According to DFT-r2SCAN, Co2B (I4/mcm) (ferromagnetic order) has a net magnetic moment μ of 0.89 μB/atom. Measurements on Co2B (I4/mcm) find a saturation moment per atom of 0.507 μB (printed per 3d atom).